Calculated properties

Formula  Space group  Functional  Result
KFeInF6  C2/c, No. 15  r2SCAN+U  theoretical band gap 2.15 eV
AuGeSi  Amm2  r2SCAN  interband imaginary permittivity ε″ at 0.5 eV 0.02; interband imaginary permittivity ε″ at 0.75 eV 1.1; interband imaginary permittivity ε″ at 1 eV 2.8; interband imaginary permittivity ε″ at 1.25 eV 7.5; interband imaginary permittivity ε″ at 1.5 eV 10; interband imaginary permittivity ε″ at 2 eV 12
TbCoC  P4_2/mmc, No. 131  r2SCAN  incompressibility 137 GPa
Sr2WN3  P-1, No. 2  r2SCAN  elastic stiffness C11 120 GPa; elastic stiffness C12 64.4 GPa; elastic stiffness C13 50.8 GPa; elastic stiffness C22 172 GPa; elastic stiffness C23 64.3 GPa; elastic stiffness C33 160 GPa